DFT results

[HSE06 + Boltzmann transport with a constant relaxation time] B2 LuIr, r2SCAN-optimized geometry (remark: the same calculation in r2SCAN missed its lab check on Hall coefficients for a constant mean free path; the mean Hall coefficient's sign depends on the scattering that is assumed): ordinary weak-field Hall coefficient at 295 K (negative if electron-like) = 8.58 ×10⁻¹⁰ m³/C
[r2SCAN with half a core hole] amorphous In-Ga-Zn oxide (In:Ga:Zn = 1:2:1), O atom (neighbours Zn at 1.89 Å (which has 4 O), Ga at 1.90 Å (5 O), In at 2.26 Å (6 O), In at 2.29 Å (6 O)), defect-free, quenched sample 2, rearranged to a lower form, 1 eV broadening, energy scale calibrated to ZnO's measured peak (remark: not checked against measurements; a learned potential made the glass): peak cross-section of the O K-edge absorption (1st of 5 peaks) = 0.99 Mb, peak cross-section of the O K-edge absorption (2nd of 5 peaks) = 0.85 Mb, peak cross-section of the O K-edge absorption (3rd of 5 peaks) = 0.76 Mb, peak cross-section of the O K-edge absorption (4th of 5 peaks) = 0.76 Mb, peak cross-section of the O K-edge absorption (5th of 5 peaks) = 0.59 Mb